First-principles data

[DFT (PBEsol)] monoclinic BaSr3Mg2Si4O14 (No. 8): formation energy from the elements = -3.08 eV/atom
[DFT (r2SCAN)] tetragonal Sc2MoGa5 (No. 107), Zr substitutional on Sc, substitution level 1/8: density of states within about 0.4 eV of the Fermi energy = 0.400 states/eV per atom
[hybrid DFT (HSE06)] rhombohedral CoNi3 (No. 166), (11-20) surface, film thickness 7.3 Å: calculated bandgap energy = 0.00 eV
[hybrid DFT (HSE06)] HfS3, sheet: ionisation energy = 6.51 eV
[PET-OMat-S (machine-learned potential)] Nb4Pd4Si3Ge (Pm): volume = 15.5 A^3/atom
[HSE06+D3(BJ)] monoclinic NbTi2Mo2S10 (No. 8), sheet, 1-layer slab: calculated bandgap energy = 0.00 eV
[DFT (PBEsol)] PtCoGe (P3m1), neutral Co vacancy (14-fold site), 36-atom cell (remark: doubtful): mean outward relaxation of the nearest neighbours around the defect = -0.019 angstrom, maximum atomic displacement in the host lattice = 0.115 angstrom
[DFT (r2SCAN)] Cr5Fe3 (Cmmm): unit cell dimension a = 2.845 angstrom, b-axis length = 3.985 angstrom, c lattice constant = 16.07 angstrom, theoretical density = 7.792 g/cm3, mean nearest-neighbor separation = 2.447 angstrom, shortest interatomic distance d_min = 2.446 angstrom
[PBEsol+DMFT] NbRhSb (F-43m), (110) surface, 4.3 Å film: maximum dynamically screened moment of a d shell in the paramagnetic state = 0.421 Bohr magnetons, maximum instantaneous local moment of a d shell = 1.810 Bohr magnetons, m*/m_band = 1.301
[vdW-DF3-opt1] monoclinic BaSiSe3 (No. 12), (001) surface, film thickness 16.0 Å: electron affinity χ = 2.86 eV
[HISS] tetragonal Cu2CdSnTe4 (No. 121): calculated energy gap between occupied and unoccupied states = 1.149 eV
[HSE03] orthorhombic YRh2Ga2 (No. 67), Al substitutional on Ga (4-fold site), substitution level 1/12: density of states within about 0.4 eV of the Fermi energy = 0.419 states/eV per atom
[DFT (r2SCAN)] monoclinic Cs2Cd2SPo2 (No. 12), (010) surface, film thickness 7.1 Å: electron affinity χ = 2.67 eV
[HSE06+BSE] half-Heusler TiRhSb, (110) surface, film thickness 4.3 Å: binding energy E_bind of the lowest momentum-direct exciton = 0.408 eV, optical gap (lowest bright exciton) = 0.859 eV
[DFT (r2SCAN)] trigonal ordered Ta0.75Nb0.25W2 (No. 156): density of states within about 0.4 eV of the Fermi energy = 0.480 states/eV per atom
[rVV10] TiSn3S6Se2 (P-3m1), neutral S vacancy (site 3 of 3), 36-atom cell (remark: doubtful: the moment doesn't fit the electron count, so bands are partly filled on this k-mesh): net spin magnetic moment per cell = 1.678 Bohr magnetons, highest spin moment of any atom = 0.477 Bohr magnetons
[PET-OMAD-S+D3(BJ) (machine-learned potential)] macedonite (lead titanium oxide), Pt substitutional on Ti, substitution level 1/6: ΔE_sub = 8.32 eV
[DFT (PBEsol)] trigonal In3AlN3As (No. 156), neutral N-site vacancy (site 3 of 3), supercell size: 32 atoms, reference: pure elements: energy of formation = 1.98 eV
[DFT (r2SCAN)] tetragonal Pt9AlSn2 (No. 123), Co substitutional on Pt (site 3 of 4), substitution level 1/36: ΔE_sub = 0.53 eV
[DFT (r2SCAN)] CaMgIn (Pnma), (001) surface, 13.1 Å film: work function Φ = 3.17 eV
[DFT (r2SCAN)] monoclinic Ga3Al2P2Sb3 (No. 8): shortest interatomic distance d_min = 2.375 angstrom
[DFT (PBEsol)] tetragonal Ti4MoCo3 (No. 123), (110) surface, film thickness 10.7 Å: surface energy per unit area = 2.22 J/m²
[DFT (r2SCAN)] cubic LiCu3TiTe4 (No. 215): median photon energy of the optical transitions = 3.651 eV
[vdW-DF2] rhombohedral Ba2ZnAl (No. 160), Ge substitutional on Al, substitution level 1/7: density of states within about 0.4 eV of the Fermi energy = 1.118 states/eV per atom
[r2SCAN+rVV10] IrIn2 (I4/mcm), (101) surface, 6.4 Å film: work function Φ = 4.59 eV
[BEEF-vdW] BaIr2Sn2 (I4/mmm), (100) surface, 8.9 Å film: calculated bandgap energy = 0.00 eV
[DFT (r2SCAN)] rhombohedral strontium tin oxide (SrSnO3) (No. 167), (11-20) surface, film thickness 8.6 Å: electron affinity χ = 4.44 eV
[DFT (PBEsol)] tetragonal ordered WGe0.8Si1.2 (No. 107): density of states within about 0.4 eV of the Fermi energy = 0.189 states/eV per atom, Voigt–Reuss–Hill shear modulus = 177.9 GPa, E_Hill = 418.3 GPa, elastic constant C11 = 402.2 GPa, elastic constant C12 = 126.8 GPa, elastic constant C13 = 100.2 GPa
[DFT (PBEsol)] rhombohedral ZnAlPS (No. 160), (11-20) surface, film thickness 17.2 Å: ionisation energy = 5.80 eV
[SOGGA] hexagonal Mg3Rh2NiIn3 (No. 189), neutral Ni antisite on the Rh site, supercell size: 27 atoms, reference: pure elements (remark: doubtful: it includes the strain energy of another functional's geometry): energy of formation = 0.75 eV
[hybrid DFT (HSE06)] hexagonal Mg2RuIn (No. 194), (0001) surface, film thickness 4.2 Å: calculated bandgap energy = 0.00 eV
[rev-vdW-DF2] Rh2Al3 (P-3m1), (10-10) surface, 10.8 Å film: work function Φ = 4.67 eV